First-principles data

α-Al2O3 (space group R-3c), C on O's site next to N on O's site, charge +2, spin 1/2, about C1 symmetry, nucleus: Al with 5 O at 1.82 to 2.01 Å and 1 N at 2.25 Å, 3.17 Å from the atom with the most spin / HSE06 hybrid DFT / ²⁷Al quadrupolar coupling constant: 4.40 MHz / EFG asymmetry (V_xx − V_yy)/V_zz: 0.27 / spin density integrated over the atom's Voronoi cell: 0.015 electrons / l = 0 projected spin population in the atom's PAW sphere: 0.002 electrons / atomic p spin population ρ_p (PAW sphere): 0.005 electrons / d-projected spin magnetization within the atom's PAW sphere: 0.003 electrons
low-density a-InGaZnO4 (ρ = 4.75 g/cm³), O atom (bonded to 2 Ga and 1 Zn; 3.13 Å from the defect) at an O vacancy (charge +2; the missing O was bonded to 2 In and 1 Ga; nearest metals Ga at 1.7 Å, In at 2.5 Å, In at 2.7 Å, Zn at 3.1 Å and In at 3.4 Å) / HSE06 on r²SCAN geometries (remark: such values missed their lab check; a learned potential made the glass; the sign means little, as η is near 1) / ¹⁷O quadrupolar coupling constant C_Q: 5.65 MHz
4H-SiC(000-1) with hydrogen surface termination, neutral N atom on Si's site, cell area 0.98 nm² / r²SCAN+rVV10 (remark: includes a rearrangement of the surface; the dopant has lost some of that site's bonds) / change in the cell's outward dipole (with N in the second atomic layer, from the slab with N in the sixth atomic layer): -0.03 e Å / change in the cell's outward dipole (with N in the fourth atomic layer, from the slab with N in the sixth atomic layer): -0.02 e Å
H-covered Cu(100) at a coverage of 7.9 H atoms/nm², starting from the clean surface, 1.01 nm² supercell / rev-vdW-DF2//r²SCAN+rVV10 (remark: a rebuilt layer, which a real surface needn't reach; r2SCAN+rVV10 missed its lab check on level shifts) / work function (WF): 4.87 eV / work-function difference, modified minus unmodified surface: 0.11 eV
Mo(NO)(ads) → Mo(ads) + NO(ads) on Mo(111) / optB88-vdW//rev-vdW-DF2 (remark: the same calculation in rev-vdW-DF2 missed its lab check; only an estimate, as no saddle converged) / E_TS − E_IS, with the adsorbed reactant as initial state: 0.26 eV
a-InGaZnO (In:Ga:Zn = 1:3:2), Zn atom (neighbours O at 1.86 and 1.89 Å; nearest metal Ga at 2.79 Å; 1.39 Å from the defect) at an O vacancy holding one H (charge 0; as H on metal; the missing O was bonded to 2 Ga and 1 Zn; nearest metals Zn at 1.4 Å, Ga at 1.9 Å, Ga at 2.3 Å, Zn at 3.1 Å and Zn at 3.7 Å) / HSE06 on r²SCAN geometries (remark: a learned potential made the glass; this form is never the stable one in HSE06) / site-projected s spin magnetisation (PAW sphere): 0.043 electrons / p-electron spin moment of the atom within its PAW sphere: 0.057 electrons / d spin density integrated over the atom's PAW sphere: 0.016 electrons
rutile TiO2 with 2 Sc for Ti and 1 O vacancy in 12 formula units, lowest arrangement found, stress-free, space group Pm, the ideal rutile cell's axes a ≤ b / DFT (PBEsol) (remark: not checked against measurements; the rutile cell can't hold a distortion that may lower it; the cell is polar, so this may be a frozen ferroelectric's response; undoped rutile TiO2 comes out much too soft; includes local shifts around the defects) / ionic contribution to the polarization based on formal charges: 7.7 μC/cm2
amorphous HfAl (a-HfAl), melt-quenched, static structure / PBEsol + Kubo-Greenwood (remark: the same calculation in r2SCAN missed its lab check on glasses; a learned potential made the glass) / ρ_0: 187 μΩ-cm
LiF (100), reaction Li* + F* + Hhfac(g) → Li vacancy + Li(hfac)(g) + HF(g) at a top Li atom (originally bonded to 5 F), 1.18 nm² supercell / r²SCAN+rVV10 (remark: this method missed its lab check on which materials etch) / energy change of the overall reaction per etched atom: 3.07 eV
4H-SiC (space group P63mc), Ti on C's site, on the 2b site with 4 Si neighbours at a mean 1.88 Å, with the pure elements as reservoirs / r²SCAN with HSE06 band edges (remark: not converged with the cell's size; not checked against measurements) / formation energy ΔE_f with the Fermi level at the center of the bandgap: 6.68 eV / energetically most favorable charge state, Fermi level halfway between VBM and CBM: 2 e
Bi-doped 4H-SiC (P6₃mc, 3.0×10²¹ cm⁻³, 6.25% of C sites substituted), periodic neutral impurity centers of 3m symmetry, hexagonal site with a first shell of 4 Si, pristine r2SCAN lattice vectors, non-SOC calculation / r2SCAN meta-GGA (remark: not checked against measurements; another form is close in energy, and other methods may prefer it; the valence band edge is ill-defined) / calculated mean energy of the second-lowest minority-spin impurity band in the gap (above the valence band edge): 1.30 eV / calculated bottom of the second-lowest minority-spin impurity band in the gap (above the valence band edge): 0.45 eV / calculated top of the second-lowest minority-spin impurity band in the gap (above the valence band edge): 2.39 eV / filling of the second-lowest minority-spin impurity band in the gap: 96 % / share on Bi of the second-lowest minority-spin impurity band in the gap: 32 % / proportion of the second-lowest in-gap impurity band localised on the neighbours of Bi (minority spin): 24 %
BC adsorbed on the Ru(10-15) surface / optB88-vdW//rev-vdW-DF2 (remark: the same calculation in rev-vdW-DF2 missed its lab check) / formation energy relative to BH3(g), CH4(g) and H2(g): -0.47 eV
second transition state in the aqueous cleavage of the Si-H bond of SiH(SiH3)2-H (a cluster model of silicon) by OH⁻, 1 further explicit water, etchant at 1 mol/L, associative path; at this point: Si-H breaks and H transfer / ωB97M-V/SMD//B3LYP-D4 / Wiberg bond order (WBO) of the silicon–hydrogen bond to the leaving group: 0.11 / q_IAO(central Si): 0.66 e / IAO-derived partial atomic charge on the H being displaced: -0.56 e
α-PdCl2(110), reaction Pd* + Cl* + Hacac(g) → Pd(acac)* + HCl(g) at a top Pd atom (originally bonded to 4 Cl), 1.55 nm² supercell / rev-vdW-DF2//r²SCAN+rVV10 (remark: not checked against measurements; a state may be metastable) / energy change on ligand uptake: 1.01 eV
C2H6 adsorbate on Al3Ta(110), Al-terminated / rev-vdW-DF2 (remark: this method missed its lab check on binding energies) / ΔG_ads (harmonic approximation, 200 °C, 10 Pa): 0.73 eV / ΔG_ads (harmonic approximation, 300 °C, 10 Pa): 0.91 eV / ΔG_ads (harmonic approximation, 400 °C, 10 Pa): 1.09 eV
Si(111), with one H on each top Si atom, then modified (added HF: 0.9 per nm²), recoil ejection of F from the surface, kick along the outward normal to the F atom, which has 1 F-Si bond to the surface and is outermost, 1.15 nm² cell at 0 K, one trajectory after a recoil of 6.616 eV / r²SCAN molecular dynamics / restoring force on F at 6.88 fs: 3.82 eV/Å / restoring force on F at 15.16 fs: 2.88 eV/Å / restoring force on F at 24.16 fs: 2.07 eV/Å / restoring force on F at 36.16 fs: 1.04 eV/Å / restoring force on F at 51.16 fs: 0.46 eV/Å / restoring force on F at 67.66 fs: 0.29 eV/Å